Within optB88-vdW, Al<sub>2</sub>LaO<sub>6</sub>Sc in Imm2 is found to have a computed smallest direct gap of 3.668 eV.
GeN<sub>2</sub>OSi in Cm (+3% uniaxial strain along [010]) was studied in PBE, where its computed smallest direct gap equals 3.199 eV.
As measured, SnSe2 (P-3m1) has a smallest direct gap of 1.97 eV (CdI2 type, single crystal, 77 K, allowed direct transitions, optical absorption edge). 1T-stannic selenide was studied in HSE06, where its computed smallest direct gap equals 1.558 eV.
Within GFN1-xTB (tight binding), GeSi3C4 in P3m1 is found to have a computed smallest direct gap of 3.427 eV.
CCsNS in Pnma (+1% biaxial strain in the (001) plane, other dimensions held) was studied in r²SCAN, where its computed smallest direct gap equals 4.651 eV.
Within HSE06, cristobalite-type boron orthophosphate in I-4 is found to have a computed smallest direct gap of 9.535 eV.
GeSi2N4 in Pm was studied in GFN1-xTB (tight binding), where its computed smallest direct gap equals 3.966 eV.
Ba2ZrTiO6 in Fm-3m was studied in r2SCAN0, where its computed smallest direct gap equals 5.006 eV.